Computed values

PBEsol run on (101)-oriented alpha-cristobalite SiO2 with 4.9 Q3 Si-OH surface sites per nm², band of the Si-O stretch of OH bonded to Si (mixed with the bend of OH bonded to Si; motion of the slab's own bonds; 8 modes per cell) at the reacting site before the step O-H* + HfBr4 → O-HfBr3* + HBr, slab model with a cell area of 1.6 nm² finished: mean internuclear distance r of the bonds taking part in the stretch = 1.641 Å
PBEsol run on H/Si(110) (H-capped everywhere but the reacting site), band of the Si-C stretch of CH3 bonded to Si (mixed with the wag of SiH2 bonded to C and Ge; one mode per cell) at the reacting site after the step SiH3CH3(g) → SiH2CH3* + H* (at two bonded surface atoms (bare Ge and bare Ge)), slab model with a cell area of 1.3 nm² (remark: the product may have lower forms) finished: mean internuclear distance r of the bonds taking part in the stretch = 1.876 Å
rev-vdW-DF2 run on clean Mo(110), band of the C-H stretch of CH bonded to two C and two Mo (4 modes per cell) at the reacting site before the step C5H5* + H* → CpH (earlier: CpH dissociates at a bond to H), slab model with a cell area of 1.1 nm² finished: mean internuclear distance r of the bonds taking part in the stretch = 1.096 Å
r2SCAN+rVV10 run on bare β-Si3N4(0001), band of the C-C stretch of CH3 bonded to C (mixed with the rock of CH3 bonded to C; the highest in wavenumber of 3 such; 4 modes per cell) at the reacting site after the step Hf(NEtMe)4 → Hf(NEtMe)3* + NEtMe*, 1.5 nm² cell (remark: the product may have lower forms) finished: mean internuclear distance r of the bonds taking part in the stretch = 1.526 Å, Cartesian interatomic force constant along the bond = 17.6 eV/Å², portion of the band attributable to the stated motion = 28 %
PBEsol run on α-Al2O3(1-102) (hydroxylated, terminal OH: 4.1 nm⁻², bridging OH: 4.1 nm⁻²), band of the O-H stretch of OH bonded to Al (one mode per cell) at the reacting site before the step O-H* + SiMe3(NMe2) → O-SiMe3* + HNMe2, slab model with a cell area of 1.2 nm² finished: mean internuclear distance r of the bonds taking part in the stretch = 0.968 Å
PBEsol run on clean Ru(0001), band of the Si-H stretch of SiH bonded to three Ru (one mode per cell) at the reacting site before the step SiH3* → SiH2* + H* (earlier: SiH4 dissociates at its bond to H), slab model with a cell area of 1.0 nm² (remark: other bonds also changed, which the equation doesn't show) finished: mean internuclear distance r of the bonds taking part in the stretch = 1.497 Å
r2SCAN+rVV10 run on amorphous InGaZnO4 with 6.9 OH per nm², band of the antisymmetric Si-Cl stretch of Cl bonded to Si (3 modes per cell) at the reacting site before the step O-H* + O-Si(SiCl3)Cl2* → (O)2Si(SiCl3)Cl* + HCl (earlier: Si2Cl6 binds at O-H and loses Cl as HCl; SiCl3 = trichlorosilyl), 1.2 nm² cell (remark: one small patch, and a learned potential made the glass) finished: mean internuclear distance r of the bonds taking part in the stretch = 2.051 Å, Cartesian interatomic force constant along the bond = 14.4 eV/Å², portion of the band attributable to the stated motion = 78 %
rev-vdW-DF2 run on hydroxylated m-HfO2(-111) surface (OH coverage: 2.3 nm⁻² terminal, 2.3 nm⁻² bridging), band of the Hf-O stretch of O bonded to Hf and Si (one mode per cell) at the reacting site after the step O-H* + SiMe3Cl → O-SiMe3* + HCl, slab model with a cell area of 1.3 nm² (remark: the product may have lower forms) finished: mean internuclear distance r of the bonds taking part in the stretch = 2.013 Å